Simulation summary

BaLa2MgO5 (space group Immm)
functional: a calculation of effective masses (r²SCAN on HSE06's structure, without spin-orbit coupling)
splitting between the spin-up and spin-down valence band maxima: 0.00 eV

tetragonal SrLaON (space group P4/mmm, tetragonal)
functional: a calculation of effective masses (r²SCAN on HSE06's structure, without spin-orbit coupling)
splitting between the spin-up and spin-down valence band maxima: 0.00 eV
mean m* of the heavier charge carrier (r²SCAN): 0.65 mₑ

tetragonal Cu9Ga13S24 (space group P-4, tetragonal)
functional: a calculation of effective masses (r²SCAN on HSE06+D3's structure, without spin-orbit coupling)
splitting between the spin-up and spin-down valence band maxima: 0.00 eV

2H-SnS2 (space group P-3m1)
functional: a calculation of effective masses (r²SCAN on HSE06+D3's structure, without spin-orbit coupling)
splitting between the spin-up and spin-down valence band maxima: 0.00 eV

triclinic HfSeS2 (space group P-1, triclinic)
functional: a calculation of effective masses (r²SCAN on HSE06+D3's structure, without spin-orbit coupling)
splitting between the spin-up and spin-down valence band maxima: 0.00 eV

Sr3SnSeS3 (space group Cm)
functional: a calculation of effective masses (r²SCAN on HSE06's structure, without spin-orbit coupling)
splitting between the spin-up and spin-down valence band maxima: 0.00 eV
mean m* of the heavier charge carrier (r²SCAN): 0.19 mₑ

orthorhombic Al3PS3 (space group Pmm2, orthorhombic)
functional: a calculation of effective masses (r²SCAN on HSE06's structure, without spin-orbit coupling)
splitting between the spin-up and spin-down valence band maxima: 0.00 eV

trigonal Si2IBr (space group P3m1, trigonal)
functional: r²SCAN+D4
splitting between the spin-up and spin-down valence band maxima: 0.00 eV

InGaS3 (space group Cmc21)
functional: a calculation of effective masses (r²SCAN on HSE06+D3's structure, without spin-orbit coupling)
splitting between the spin-up and spin-down valence band maxima: 0.00 eV

monoclinic Na2Cu2ZrS4 (space group C2/m, monoclinic)
functional: a calculation of effective masses (r²SCAN on HSE06's structure, without spin-orbit coupling)
splitting between the spin-up and spin-down valence band maxima: 0.00 eV
mean m* of the heavier charge carrier (r²SCAN): 0.85 mₑ

Li2BaGeO4 (space group I-42m)
functional: a calculation of effective masses (r²SCAN on HSE06's structure, without spin-orbit coupling)
splitting between the spin-up and spin-down valence band maxima: 0.00 eV

rhombohedral Na2GeTeO6 (space group R3, rhombohedral)
functional: a calculation of effective masses (r²SCAN on HSE06's structure, without spin-orbit coupling)
splitting between the spin-up and spin-down valence band maxima: 0.00 eV

tetragonal Ba4Hf3PoO12 (space group P4/mbm, tetragonal)
functional: a calculation of effective masses (r²SCAN on HSE06's structure, without spin-orbit coupling)
splitting between the spin-up and spin-down valence band maxima: 0.00 eV

Sr2BiTaO6 (space group P-1)
functional: a calculation of effective masses (r²SCAN on HSE06's structure, without spin-orbit coupling)
splitting between the spin-up and spin-down valence band maxima: 0.00 eV

trigonal YSnSbO6 (space group P321, trigonal)
functional: a calculation of effective masses (r²SCAN on HSE06's structure, without spin-orbit coupling)
splitting between the spin-up and spin-down valence band maxima: 0.00 eV

CuGaSi2As4 (space group I-4)
functional: a calculation of effective masses (r²SCAN on HSE06's structure, without spin-orbit coupling)
splitting between the spin-up and spin-down valence band maxima: 0.00 eV
mean m* of the heavier charge carrier (r²SCAN): 0.34 mₑ